Relaxed structures from a DFT study of SiH2CH3 adsorbed on Co/Si-terminated CoSi(100) precovered with 3.2 Me-amd per nm²

They can include metastable forms and reference structures, such as a clean host or a free molecule. Learned potentials proposed many of the starting structures, and made any amorphous part.

A slab (C21Co64H50N10Si65), relaxed in rev-vdW-DF2 with the first 64 atoms held:
210
Lattice="12.4992 0 0 0 12.4992 0 0 0 25" pbc="T T F"
Co 0 2.219 6
Co 6.25 2.219 6
Co 3.125 5.344 6
Co 9.374 5.344 6
Co 0 8.469 6
Co 6.25 8.469 6
Co 3.125 11.594 6
Co 9.374 11.594 6
Si 0.983 0 6.055
Si 7.232 0 6.055
Si 4.107 3.125 6.055
Si 10.357 3.125 6.055
Si 0.983 6.25 6.055
Si 7.232 6.25 6.055
Si 4.107 9.374 6.055
Si 10.357 9.374 6.055
Si 4.687 0.58 6.874
Si 10.937 0.58 6.874
Co 2.468 1.562 6.929
Co 8.718 1.562 6.929
Si 1.562 3.704 6.874
Si 7.812 3.704 6.874
Co 5.593 4.687 6.929
Co 11.842 4.687 6.929
Si 4.687 6.829 6.874
Si 10.937 6.829 6.874
Co 2.468 7.812 6.929
Co 8.718 7.812 6.929
Si 1.562 9.954 6.874
Si 7.812 9.954 6.874
Co 5.593 10.937 6.929
Co 11.842 10.937 6.929
Co 4.687 2.468 8.21
Co 10.937 2.468 8.21
Co 1.562 5.593 8.21
Co 7.812 5.593 8.21
Co 4.687 8.718 8.21
Co 10.937 8.718 8.21
Co 1.562 11.842 8.21
Co 7.812 11.842 8.21
Si 0.58 1.562 8.264
Si 6.829 1.562 8.264
Si 3.704 4.687 8.264
Si 9.954 4.687 8.264
Si 0.58 7.812 8.264
Si 6.829 7.812 8.264
Si 3.704 10.937 8.264
Si 9.954 10.937 8.264
Co 5.344 0 9.139
Co 11.594 0 9.139
Si 3.125 0.983 9.084
Si 9.374 0.983 9.084
Co 2.219 3.125 9.139
Co 8.469 3.125 9.139
Si 0 4.107 9.084
Si 6.25 4.107 9.084
Co 5.344 6.25 9.139
Co 11.594 6.25 9.139
Si 3.125 7.232 9.084
Si 9.374 7.232 9.084
Co 2.219 9.374 9.139
Co 8.469 9.374 9.139
Si 0 10.357 9.084
Si 6.25 10.357 9.084
Co 0.015 2.229 10.425
Co 6.267 2.221 10.426
Co 3.14 5.338 10.417
Co 9.399 5.336 10.415
Co 0.01 8.469 10.424
Co 6.277 8.48 10.415
Si 4.102 9.375 10.45
Co 3.122 11.598 10.411
Si 0.974 0 10.501
Si 4.109 3.113 10.494
Si 10.359 3.112 10.507
Si 0.981 6.23 10.484
Si 7.241 6.229 10.47
Si 10.365 9.379 10.499
Co 9.36 11.602 10.458
Si 7.235 -0.001 10.553
Si 4.679 0.55 11.296
Si 10.928 0.557 11.321
Co 2.476 1.544 11.35
Si 1.579 3.68 11.331
Si 7.834 3.672 11.323
Si 4.726 6.791 11.282
Si 10.96 6.825 11.318
Co 2.462 7.788 11.3
Co 8.736 7.788 11.263
Si 1.576 9.924 11.324
Si 7.843 9.992 11.294
Co 5.6 10.917 11.291
Co 11.86 10.895 11.334
Co 8.727 1.533 11.395
Co 5.611 4.649 11.351
Co 11.859 4.667 11.351
Co 4.701 8.704 12.525
Co 4.72 2.413 12.585
Co 10.994 2.455 12.608
Co 1.59 5.582 12.598
Co 7.849 5.583 12.573
Co 10.989 8.762 12.625
Co 1.599 11.823 12.589
Si 6.864 7.755 12.739
Si 6.84 1.594 12.836
Si 3.745 4.631 12.796
Si 9.985 4.658 12.778
Si 0.572 7.78 12.798
Si 3.672 10.871 12.798
Si 0.63 1.573 12.852
Si 10.005 10.944 12.904
Co 7.896 11.911 12.895
Si 6.297 10.165 13.307
Si 3.238 7.082 13.352
Si 9.429 7.204 13.385
Co 8.438 9.327 13.38
Co 5.324 12.341 13.423
Co 11.637 12.45 13.371
Co 2.289 3.043 13.495
Co 8.516 3.07 13.496
Co 5.386 6.185 13.468
Co 11.58 6.164 13.507
Co 2.277 9.153 13.517
Si 3.176 0.892 13.628
Si 0.074 4.039 13.629
Si 6.283 4.025 13.62
Si 0.189 10.305 13.622
Si 9.541 0.997 13.801
Si 6.859 12.015 15.012
H 5.195 12.431 14.959
H 8.121 5.344 15.248
N 2.567 3.138 15.424
N 8.8 3.374 15.389
N 5.829 3.997 15.44
H 2.109 5.175 15.429
N 11.69 6.151 15.444
N 5.786 6.287 15.39
H 6.141 8.337 15.36
N 2.211 9.067 15.446
N 2.872 0.855 15.462
H 0.187 1.867 15.467
H 5.364 1.977 15.503
N 12.208 3.901 15.454
H 11.327 8.2 15.54
H 4.165 8.423 15.539
N 0.211 10.184 15.467
H 3.014 11.285 15.514
H 11.293 11.661 15.487
N 9.423 1.171 15.687
H 7.163 0.739 15.787
C 8.718 4.726 15.927
H 9.715 5.18 15.956
C 6.272 7.491 16.039
C 2.759 2.032 16.121
C 2.549 4.427 16.103
C 11.918 5.035 16.126
C 5.838 5.172 16.097
C 1.193 9.54 16.131
H 9.319 11.629 16.091
C 9.151 2.397 16.199
C 12.332 2.638 16.165
C 5.705 2.764 16.185
C 11.274 7.325 16.195
H 7.361 7.425 16.242
C 3.299 8.462 16.197
C 11.775 10.98 16.213
C 3.006 12.124 16.219
H 3.569 4.765 16.337
H 5.828 10.148 16.363
C 6.76 10.724 16.435
H 11.365 2.299 16.548
H 10.219 7.231 16.534
H 3.066 7.423 16.508
H 7.6 10.013 16.451
C 9.405 0.074 16.64
H 6.662 2.444 16.623
H 10.983 10.377 16.695
H 3.942 12.082 16.81
H 8.279 4.762 16.931
H 2.154 11.988 16.906
H 0.538 2.701 17.003
H 4.971 2.869 16.99
H 1.963 4.42 17.037
H 5.761 7.721 16.989
H 12.268 11.606 16.978
H 11.898 7.503 17.084
H 3.569 9.047 17.095
H 10.314 0.04 17.262
H 8.539 0.141 17.314
H 6.746 11.269 17.395
C 2.832 1.983 17.631
C 11.862 5.048 17.636
C 5.923 5.224 17.608
C 1.125 9.403 17.633
C 9.227 2.584 17.703
H 6.731 5.896 17.927
H 1.458 8.401 17.939
H 3.715 1.418 17.963
H 1.954 1.455 18.039
H 9.511 3.604 17.973
H 10.923 5.5 17.991
H 4.987 5.628 18.03
H 0.182 5.667 18.037
H 0.109 9.558 18.011
H 2.872 2.979 18.081
H 11.949 4.049 18.07
H 6.105 4.241 18.053
H 1.788 10.128 18.135
H 9.949 1.901 18.165
H 8.245 2.377 18.164

A slab (C21Co64H50N10Si65), relaxed in rev-vdW-DF2 with the first 64 atoms held:
210
Lattice="12.4992 0 0 0 12.4992 0 0 0 25" pbc="T T F"
Co 0 2.219 6
Co 6.25 2.219 6
Co 3.125 5.344 6
Co 9.374 5.344 6
Co 0 8.469 6
Co 6.25 8.469 6
Co 3.125 11.594 6
Co 9.374 11.594 6
Si 0.983 0 6.055
Si 7.232 0 6.055
Si 4.107 3.125 6.055
Si 10.357 3.125 6.055
Si 0.983 6.25 6.055
Si 7.232 6.25 6.055
Si 4.107 9.374 6.055
Si 10.357 9.374 6.055
Si 4.687 0.58 6.874
Si 10.937 0.58 6.874
Co 2.468 1.562 6.929
Co 8.718 1.562 6.929
Si 1.562 3.704 6.874
Si 7.812 3.704 6.874
Co 5.593 4.687 6.929
Co 11.842 4.687 6.929
Si 4.687 6.829 6.874
Si 10.937 6.829 6.874
Co 2.468 7.812 6.929
Co 8.718 7.812 6.929
Si 1.562 9.954 6.874
Si 7.812 9.954 6.874
Co 5.593 10.937 6.929
Co 11.842 10.937 6.929
Co 4.687 2.468 8.21
Co 10.937 2.468 8.21
Co 1.562 5.593 8.21
Co 7.812 5.593 8.21
Co 4.687 8.718 8.21
Co 10.937 8.718 8.21
Co 1.562 11.842 8.21
Co 7.812 11.842 8.21
Si 0.58 1.562 8.264
Si 6.829 1.562 8.264
Si 3.704 4.687 8.264
Si 9.954 4.687 8.264
Si 0.58 7.812 8.264
Si 6.829 7.812 8.264
Si 3.704 10.937 8.264
Si 9.954 10.937 8.264
Co 5.344 0 9.139
Co 11.594 0 9.139
Si 3.125 0.983 9.084
Si 9.374 0.983 9.084
Co 2.219 3.125 9.139
Co 8.469 3.125 9.139
Si 0 4.107 9.084
Si 6.25 4.107 9.084
Co 5.344 6.25 9.139
Co 11.594 6.25 9.139
Si 3.125 7.232 9.084
Si 9.374 7.232 9.084
Co 2.219 9.374 9.139
Co 8.469 9.374 9.139
Si 0 10.357 9.084
Si 6.25 10.357 9.084
Co 0.013 2.227 10.422
Co 6.269 2.227 10.424
Co 3.139 5.35 10.418
Co 9.387 5.348 10.421
Co 0.018 8.462 10.418
Co 6.26 8.479 10.414
Co 3.146 11.595 10.424
Co 9.39 11.602 10.422
Si 7.24 0.005 10.489
Si 4.114 3.114 10.499
Si 10.352 3.12 10.498
Si 0.984 6.241 10.498
Si 7.229 6.233 10.492
Si 4.106 9.367 10.489
Si 10.36 9.369 10.476
Si 0.99 12.495 10.487
Si 4.718 0.548 11.334
Si 10.936 0.551 11.302
Co 2.501 1.51 11.324
Si 1.568 3.68 11.289
Si 7.82 3.669 11.339
Co 5.604 4.663 11.349
Si 4.694 6.815 11.311
Si 10.959 6.805 11.317
Co 2.474 7.79 11.35
Co 8.723 7.795 11.311
Si 1.586 9.938 11.321
Si 7.851 9.937 11.302
Co 5.604 10.919 11.323
Co 11.854 10.902 11.281
Co 8.726 1.536 11.36
Co 11.847 4.661 11.357
Co 4.745 2.444 12.595
Co 10.97 2.432 12.587
Co 1.591 5.561 12.593
Co 7.849 5.577 12.599
Co 4.704 8.718 12.597
Co 10.977 8.739 12.578
Co 7.857 11.829 12.587
Co 1.629 11.869 12.595
Si 0.607 1.563 12.825
Si 9.974 4.637 12.808
Si 3.738 4.686 12.826
Si 0.594 7.761 12.793
Si 6.853 7.772 12.787
Si 3.706 10.896 12.816
Si 6.849 1.512 12.855
Si 9.957 10.92 12.877
Co 2.251 3.062 13.335
Co 5.383 6.189 13.442
Si 9.458 7.168 13.434
Si 6.376 10.213 13.406
Si 0.07 10.327 13.402
Co 11.626 12.429 13.369
Co 8.498 3.02 13.499
Co 11.604 6.159 13.512
Co 8.476 9.231 13.541
Co 2.192 9.271 13.524
Co 5.4 12.296 13.54
Si 3.301 0.931 13.611
Si 9.477 0.913 13.639
Si 0.074 3.998 13.609
Si 6.288 4.054 13.642
Si 3.175 7.143 13.609
N 5.621 6.336 15.349
N 8.714 3.097 15.419
N 12.202 3.876 15.43
H 3.176 4.904 15.371
H 8.207 5.133 15.445
N 11.921 6.159 15.437
N 2.792 6.957 15.421
H 4.987 8.328 15.437
N 3.246 0.8 15.451
N 9.241 0.851 15.476
H 12.017 1.796 15.468
H 5.876 1.998 15.522
H 1.702 2.154 15.456
N 5.904 4.065 15.463
H 12.023 8.243 15.483
N 2.264 9.201 15.459
N 5.289 12.252 15.461
H 1.911 11.25 15.579
H 9.918 11.383 15.579
H 7.263 11.6 15.62
H 6.681 8.073 15.821
Si 8.945 8.895 15.793
C 8.781 4.414 16.04
H 9.819 4.777 16.022
C 5.676 7.648 15.958
C 4.242 0.191 16.129
C 8.958 2.009 16.127
C 12.068 5.039 16.114
C 5.824 5.265 16.089
C 2.818 5.662 16.083
H 9.094 7.411 16.138
C 2.505 8.079 16.119
H 10.325 9.435 16.067
C 2.215 1.499 16.179
C 11.972 2.647 16.163
C 5.766 2.838 16.216
C 11.976 7.405 16.186
C 1.872 10.372 16.232
C 6.36 11.648 16.236
C 9.821 12.253 16.237
H 1.808 5.36 16.392
H 6.098 10.619 16.538
H 1.467 0.812 16.616
H 10.974 2.663 16.607
H 0.829 10.272 16.598
H 10.837 12.495 16.608
H 4.765 2.775 16.677
H 0.361 7.444 16.832
H 11.081 7.539 16.808
H 2.62 2.146 16.979
H 0.194 2.494 16.98
H 6.522 2.723 17.01
H 3.477 5.641 16.96
H 5.44 7.643 17.033
H 8.42 4.446 17.078
H 2.528 10.545 17.099
H 9.203 11.964 17.096
H 6.594 12.225 17.148
C 8.16 9.384 17.503
C 4.161 0.065 17.632
C 8.924 1.957 17.639
C 12.067 4.981 17.624
C 6.015 5.369 17.585
C 2.523 8.064 17.631
H 7.166 8.965 17.706
H 8.116 10.463 17.691
H 6.888 6.003 17.805
H 3.136 0.185 17.997
H 8.161 1.229 17.959
H 0.439 4.424 18.003
H 6.176 4.39 18.048
H 11.169 4.448 17.978
H 2.459 7.05 18.038
H 3.464 8.515 17.991
H 4.529 11.581 17.956
H 4.789 0.825 18.128
H 9.88 1.614 18.064
H 8.683 2.925 18.088
H 5.149 5.833 18.082
H 12.063 5.975 18.077
H 1.699 8.654 18.052
H 8.856 8.953 18.243

A slab (C21Co64H50N10Si65), relaxed in rev-vdW-DF2 with the first 64 atoms held:
210
Lattice="12.4992 0 0 0 12.4992 0 0 0 25" pbc="T T F"
Co 0 2.219 6
Co 6.25 2.219 6
Co 3.125 5.344 6
Co 9.374 5.344 6
Co 0 8.469 6
Co 6.25 8.469 6
Co 3.125 11.594 6
Co 9.374 11.594 6
Si 0.983 0 6.055
Si 7.232 0 6.055
Si 4.107 3.125 6.055
Si 10.357 3.125 6.055
Si 0.983 6.25 6.055
Si 7.232 6.25 6.055
Si 4.107 9.374 6.055
Si 10.357 9.374 6.055
Si 4.687 0.58 6.874
Si 10.937 0.58 6.874
Co 2.468 1.562 6.929
Co 8.718 1.562 6.929
Si 1.562 3.704 6.874
Si 7.812 3.704 6.874
Co 5.593 4.687 6.929
Co 11.842 4.687 6.929
Si 4.687 6.829 6.874
Si 10.937 6.829 6.874
Co 2.468 7.812 6.929
Co 8.718 7.812 6.929
Si 1.562 9.954 6.874
Si 7.812 9.954 6.874
Co 5.593 10.937 6.929
Co 11.842 10.937 6.929
Co 4.687 2.468 8.21
Co 10.937 2.468 8.21
Co 1.562 5.593 8.21
Co 7.812 5.593 8.21
Co 4.687 8.718 8.21
Co 10.937 8.718 8.21
Co 1.562 11.842 8.21
Co 7.812 11.842 8.21
Si 0.58 1.562 8.264
Si 6.829 1.562 8.264
Si 3.704 4.687 8.264
Si 9.954 4.687 8.264
Si 0.58 7.812 8.264
Si 6.829 7.812 8.264
Si 3.704 10.937 8.264
Si 9.954 10.937 8.264
Co 5.344 0 9.139
Co 11.594 0 9.139
Si 3.125 0.983 9.084
Si 9.374 0.983 9.084
Co 2.219 3.125 9.139
Co 8.469 3.125 9.139
Si 0 4.107 9.084
Si 6.25 4.107 9.084
Co 5.344 6.25 9.139
Co 11.594 6.25 9.139
Si 3.125 7.232 9.084
Si 9.374 7.232 9.084
Co 2.219 9.374 9.139
Co 8.469 9.374 9.139
Si 0 10.357 9.084
Si 6.25 10.357 9.084
Co 0.022 2.231 10.412
Co 6.269 2.233 10.415
Co 3.139 5.359 10.421
Co 9.395 5.354 10.428
Co 0.009 8.462 10.424
Co 6.268 8.459 10.42
Co 3.133 11.595 10.42
Co 9.39 11.596 10.421
Si 7.237 0.002 10.479
Si 4.109 3.125 10.488
Si 10.361 3.137 10.489
Si 0.977 6.24 10.498
Si 7.242 6.245 10.498
Si 10.36 9.344 10.498
Si 4.104 9.366 10.472
Si 0.986 12.495 10.49
Si 4.683 0.548 11.289
Si 10.949 0.574 11.263
Co 2.479 1.54 11.342
Si 1.585 3.678 11.327
Si 7.826 3.689 11.315
Co 5.6 4.675 11.349
Si 4.714 6.819 11.315
Co 2.459 7.813 11.334
Si 1.569 9.931 11.328
Si 7.838 9.927 11.314
Co 5.601 10.896 11.274
Co 11.86 10.877 11.319
Co 8.722 1.548 11.359
Co 11.861 4.658 11.359
Si 10.957 6.788 11.355
Co 8.736 7.784 11.361
Co 4.727 2.43 12.566
Co 10.975 2.47 12.566
Co 1.598 5.579 12.601
Co 7.839 5.563 12.598
Co 4.723 8.745 12.584
Co 10.965 8.691 12.622
Co 1.589 11.829 12.584
Co 7.851 11.847 12.575
Si 6.832 1.544 12.81
Si 0.632 1.562 12.834
Si 3.734 4.661 12.782
Si 0.571 7.772 12.831
Si 6.855 7.764 12.805
Si 3.689 10.919 12.816
Si 9.963 10.878 12.778
Si 9.962 4.669 12.851
Co 11.62 12.45 13.292
Si 3.204 7.161 13.415
Si 6.313 10.31 13.391
Co 5.365 12.411 13.355
Si 9.526 0.846 13.494
Co 2.315 3.023 13.482
Co 8.444 3.029 13.498
Co 11.658 6.082 13.536
Co 5.351 6.191 13.514
Co 8.453 9.274 13.514
Si 3.229 0.899 13.626
Si 0.095 3.961 13.619
Si 6.271 4.033 13.589
Co 2.189 9.252 13.565
Si 0.08 10.317 13.577
Si 9.451 7.155 13.657
H 8.17 3.284 15.033
H 6.038 1.821 15.394
N 2.659 3.14 15.4
N 12.232 3.716 15.435
N 5.833 3.896 15.389
N 8.519 9.275 15.447
N 12.448 10.39 15.421
H 10.536 11.205 15.388
N 3.085 0.875 15.48
H 0.398 1.731 15.45
Si 9.08 1.971 15.481
H 9.436 4.996 15.475
N 11.908 5.996 15.473
N 5.643 6.184 15.459
N 9.094 7.046 15.479
H 11.772 8.07 15.543
N 2.058 9.483 15.485
H 8.216 11.332 15.507
H 3.669 11.386 15.546
H 1.792 5.045 15.614
H 3.535 5.025 15.644
H 5.968 8.242 15.579
H 4.058 9 15.582
C 2.65 4.472 15.985
C 2.907 2.06 16.12
C 12.485 2.472 16.149
C 5.917 2.648 16.109
C 12.056 4.858 16.136
C 5.745 5.035 16.103
C 8.79 8.185 16.143
C 1.019 9.977 16.134
C 11.323 10.989 16.12
H 10.083 2.822 16.16
C 9.081 5.766 16.165
C 12.024 7.242 16.214
C 3.182 8.962 16.233
C 8.1 10.464 16.166
C 3.57 12.23 16.238
C 5.835 7.387 16.252
H 7.023 10.407 16.434
H 8.057 5.489 16.46
H 3.009 7.901 16.503
H 11.566 2.044 16.575
H 0.563 7.386 16.567
H 11.595 11.942 16.61
H 5.004 2.458 16.677
H 4.567 12.415 16.684
H 7.46 0.478 16.839
H 6.754 2.649 16.814
H 6.73 7.3 16.878
H 4.99 7.589 16.927
H 10.906 10.309 16.881
C 8.383 1.049 17.002
H 0.693 2.621 16.969
H 2.877 11.938 17.043
H 2.643 4.487 17.087
H 9.723 5.746 17.057
H 11.355 7.298 17.091
H 8.671 10.643 17.089
H 3.421 9.528 17.151
H 9.173 0.346 17.311
C 2.921 2.011 17.636
C 12.073 4.779 17.642
C 5.734 4.941 17.612
C 0.933 10.076 17.637
C 8.79 8.217 17.656
H 8.234 1.75 17.84
H 5.026 4.165 17.935
H 2.113 1.343 17.978
H 3.856 1.59 18.032
H 11.438 3.947 17.982
H 0.593 4.585 18.015
H 6.722 4.651 18.008
H 7.912 8.748 18.047
H 9.681 8.758 18.02
H 0.068 9.502 18.004
H 0.775 11.12 17.951
H 2.767 2.989 18.099
H 11.721 5.701 18.113
H 5.441 5.885 18.08
H 8.807 7.214 18.094
H 1.824 9.693 18.141

A slab (C21Co64H50N10Si65), relaxed in rev-vdW-DF2 with the first 64 atoms held:
210
Lattice="12.4992 0 0 0 12.4992 0 0 0 25" pbc="T T F"
Co 0 2.219 6
Co 6.25 2.219 6
Co 3.125 5.344 6
Co 9.374 5.344 6
Co 0 8.469 6
Co 6.25 8.469 6
Co 3.125 11.594 6
Co 9.374 11.594 6
Si 0.983 0 6.055
Si 7.232 0 6.055
Si 4.107 3.125 6.055
Si 10.357 3.125 6.055
Si 0.983 6.25 6.055
Si 7.232 6.25 6.055
Si 4.107 9.374 6.055
Si 10.357 9.374 6.055
Si 4.687 0.58 6.874
Si 10.937 0.58 6.874
Co 2.468 1.562 6.929
Co 8.718 1.562 6.929
Si 1.562 3.704 6.874
Si 7.812 3.704 6.874
Co 5.593 4.687 6.929
Co 11.842 4.687 6.929
Si 4.687 6.829 6.874
Si 10.937 6.829 6.874
Co 2.468 7.812 6.929
Co 8.718 7.812 6.929
Si 1.562 9.954 6.874
Si 7.812 9.954 6.874
Co 5.593 10.937 6.929
Co 11.842 10.937 6.929
Co 4.687 2.468 8.21
Co 10.937 2.468 8.21
Co 1.562 5.593 8.21
Co 7.812 5.593 8.21
Co 4.687 8.718 8.21
Co 10.937 8.718 8.21
Co 1.562 11.842 8.21
Co 7.812 11.842 8.21
Si 0.58 1.562 8.264
Si 6.829 1.562 8.264
Si 3.704 4.687 8.264
Si 9.954 4.687 8.264
Si 0.58 7.812 8.264
Si 6.829 7.812 8.264
Si 3.704 10.937 8.264
Si 9.954 10.937 8.264
Co 5.344 0 9.139
Co 11.594 0 9.139
Si 3.125 0.983 9.084
Si 9.374 0.983 9.084
Co 2.219 3.125 9.139
Co 8.469 3.125 9.139
Si 0 4.107 9.084
Si 6.25 4.107 9.084
Co 5.344 6.25 9.139
Co 11.594 6.25 9.139
Si 3.125 7.232 9.084
Si 9.374 7.232 9.084
Co 2.219 9.374 9.139
Co 8.469 9.374 9.139
Si 0 10.357 9.084
Si 6.25 10.357 9.084
Co 0.019 2.233 10.426
Co 6.267 2.229 10.418
Co 3.136 5.332 10.418
Co 9.393 5.349 10.428
Co 0.016 8.468 10.422
Co 6.262 8.469 10.419
Co 3.14 11.602 10.414
Co 9.394 11.607 10.418
Si 4.107 3.115 10.492
Si 10.361 3.118 10.497
Si 0.984 6.234 10.484
Si 7.237 6.245 10.487
Si 4.11 9.368 10.479
Si 10.36 9.378 10.483
Si 0.982 12.495 10.493
Si 7.236 12.498 10.491
Si 4.704 0.564 11.308
Si 10.959 0.554 11.331
Co 8.734 1.54 11.349
Si 1.597 3.679 11.335
Si 7.839 3.687 11.322
Co 5.599 4.668 11.319
Co 11.845 4.687 11.347
Si 4.705 6.792 11.312
Si 10.963 6.812 11.323
Co 2.482 7.754 11.299
Co 8.731 7.773 11.334
Si 1.563 9.911 11.298
Si 7.807 9.94 11.286
Co 5.601 10.915 11.336
Co 11.853 10.915 11.343
Co 2.479 1.533 11.358
Co 4.721 2.467 12.597
Co 10.968 2.455 12.606
Co 1.608 5.6 12.609
Co 7.855 5.611 12.596
Co 4.715 8.69 12.565
Co 10.969 8.715 12.568
Co 1.604 11.787 12.571
Co 7.848 11.83 12.579
Si 0.605 1.514 12.801
Si 6.858 1.538 12.783
Si 9.959 4.661 12.819
Si 0.575 7.791 12.832
Si 6.811 7.771 12.823
Si 3.735 10.917 12.795
Si 9.98 10.928 12.83
Si 3.721 4.629 12.857
Co 8.428 9.334 13.338
Si 0.087 4.025 13.442
Si 6.342 4.041 13.448
Co 2.257 9.27 13.37
Co 5.408 12.424 13.433
Co 2.234 3.001 13.546
Co 8.487 3.019 13.514
Si 3.23 7.151 13.452
Si 9.487 7.199 13.521
Co 11.654 12.395 13.49
Si 3.202 0.854 13.581
Si 9.433 0.876 13.613
Co 5.353 6.077 13.562
Co 11.588 6.129 13.579
Si 0.094 10.275 13.631
Si 6.282 10.282 13.603
H 8.757 9.443 15.149
N 9.366 7.413 15.328
H 3.277 11.079 15.31
N 5.686 0.013 15.357
N 11.921 0.001 15.411
N 2.802 0.61 15.375
N 9.031 0.701 15.428
H 11.353 2.014 15.396
N 8.752 2.975 15.442
H 5.259 8.246 15.365
N 5.826 10.232 15.403
H 9.659 11.225 15.445
H 4.945 1.941 15.532
N 2.483 2.883 15.489
N 11.413 6.413 15.499
N 12.402 10.241 15.484
H 8.467 5.042 15.637
H 0.517 8.26 15.567
H 6.679 1.831 15.651
H 2.575 4.952 15.696
H 7.483 8.269 15.747
H 0.89 5.911 15.781
C 8.543 8.52 15.772
C 5.753 1.327 15.947
Si 5.502 5.85 15.853
H 10.095 4.454 16.028
C 2.864 11.811 16.017
C 11.856 1.306 16.065
C 2.611 1.721 16.112
C 8.859 1.844 16.123
C 9.021 4.229 16.124
C 10.37 6.952 16.098
C 5.264 9.077 16.078
C 5.81 11.418 16.069
C 12.192 11.423 16.126
C 9.093 11.91 16.087
H 0.367 1.701 16.238
C 0.431 9.116 16.244
H 8.093 11.478 16.228
C 2.457 4.068 16.331
C 12.451 5.861 16.337
H 1.864 11.463 16.29
H 6.7 6.618 16.364
H 4.209 9.245 16.367
H 6.704 3.761 16.568
H 12.242 4.797 16.559
H 4.353 6.493 16.616
H 1.44 9.32 16.652
H 4.978 3.539 16.821
H 8.806 8.861 16.788
H 1.51 4.143 16.884
C 5.787 4.269 16.884
H 3.494 11.822 16.915
H 5.68 1.334 17.044
H 11.319 1.289 17.025
H 5.824 8.77 16.977
H 3.264 4.082 17.074
H 12.273 8.836 17.08
H 9.608 11.956 17.058
H 8.76 4.223 17.195
H 0.087 6.399 17.291
C 2.574 1.63 17.62
C 8.756 1.826 17.631
C 10.201 6.983 17.601
C 5.932 11.36 17.576
C 12.248 11.412 17.637
H 5.899 4.576 17.939
H 9.137 7.062 17.855
H 6.743 10.671 17.858
H 2.219 0.65 17.955
H 8.493 0.83 18.003
H 3.582 1.787 18.043
H 1.918 2.397 18.048
H 7.98 2.527 17.966
H 10.585 6.057 18.047
H 11.425 10.793 18.034
H 0.682 10.964 18.007
H 5.013 10.96 18.033
H 6.139 12.335 18.026
H 9.702 2.127 18.111
H 10.734 7.822 18.078
H 12.161 12.413 18.068
